| Crystal | Space group | System | Method | Remark | Result |
|---|---|---|---|---|---|
| CsF$_{6}$NaSe | #149 | (0001) in-plane biaxial strain of +2% | DFT-PBEsol | - | energy relative to the unstrained cell 1.828 meV/atom; mean in-plane stress, positive in tension 0.712 GPa |
| In3Al2As5 | R3m | - | WC | doubtful: the gap is so narrow that the bands may be crossed or inverted | calculated smallest direct gap 0.103 eV |
| MoNbRu$_{4}$ | #187 | - | DFT-PBEsol | - | bulk modulus 291 GPa |
| Au$_{3}$NbTe$_{4}$ | #215 | - | PET-MAD-S 1.6+D3(BJ) (machine-learned potential) | - | formation energy -0.26 eV per atom |
| Br$_{4}$ORbTa | #5 | - | rVV10 | - | electron effective mass 1.16 electron masses |
| AcNa$_{2}$S$_{4}$Y | #10 | under an applied pressure of 4.5 GPa | M06-SX | - | calculated smallest direct gap 3.482 eV |
| Ga$_{2}$In$_{3}$P$_{2}$Sb$_{3}$ | #160 | - | GAM | - | volume 31.2 Å³ per atom |
| CsK2Br3 | Immm | - | DFT-r2SCAN | - | lattice constant a 4.804 Å; lattice constant b 6.941 Å; lattice constant c 14.60 Å; density 3.075 g/cm³; mean distance to the nearest neighbour 3.327 Å; shortest distance from Br to its first shell of neighbours 3.272 Å |
| Ag$_{2}$Cl$_{4}$Zn | #121 | - | DFT-r2SCAN | - | lowest optical phonon at the zone centre (negative if imaginary) 24.85 cm⁻¹; mean electronic relative permittivity 3.050; long-wavelength refractive index (mean over directions) 1.746; birefringence (extraordinary less ordinary index) -0.018 |
| LiC2O2 | C2/m | -1% biaxial strain in the (010) plane | DFT-HSE06 | - | lowest optical phonon at the zone centre (negative if imaginary) 88.69 cm⁻¹ |
| At$_{4}$CdZn | #17 | m/n superlattice, m = 2, n = 2 | mTASK | - | electron effective mass 0.41 electron masses |
| Al$_{2}$SnTe | #122 | - | DFT-r2SCAN | - | static dielectric constant 13.5 |
| Cd$_{4}$Pb$_{2}$SSe$_{3}$Te$_{2}$ | #5 | - | PBE0-1/3 | - | calculated band gap 2.66 eV |
| HfO$_{6}$Pb$_{2}$Zr | #44 | - | DFT-HSE06 | - | calculated smallest direct gap 3.212 eV |
| AlInPSb | #25 | (001) in-plane biaxial strain of -3% | PBEsol+D3(BJ) | - | energy relative to the unstrained cell 13.63 meV/atom; mean in-plane stress, positive in tension -2.847 GPa |
| AsSSi | #2 | - | rVV10 | - | electron effective mass 0.49 electron masses |
| Ti4Ru | R-3m | - | DFT (LDA) | - | formation energy -0.34 eV per atom |
| MgPb$_{2}$SnTe$_{4}$ | #160 | - | CHGNet 0.3.0 (machine-learned potential) | without LO-TO splitting | highest zone-center phonon 107 cm⁻¹ |
| distrontium stannate (Sr$_{2}$SnO$_{4}$) | #64 | under an applied pressure of 2.5 GPa | DFT-r2SCAN | - | volume 14.6 Å³ per atom |
| Ga5As4Sb | Cm | - | DFT-PBEsol | without LO-TO splitting | highest zone-center phonon 260 cm⁻¹ |
| Al3B3As4Sb2 | P3m1 | - | SevenNet-l3i5+D3(BJ) (machine-learned potential) | - | bulk modulus 74 GPa |
| strontium pyroantimonate (Sr$_{2}$Sb$_{2}$O$_{7}$) | #74 | (001) in-plane biaxial strain of -0.8% | DFT-r2SCAN | - | energy relative to the unstrained cell 1.779 meV/atom; mean in-plane stress, positive in tension -2.646 GPa |
| Na2Mg2AsBi | P4mm | - | DFT-PBEsol | - | volume 25.6 Å³ per atom |
| GaAl6As5Bi2 | R3m | - | GFN1-xTB (tight binding) | - | volume 25.9 Å³ per atom |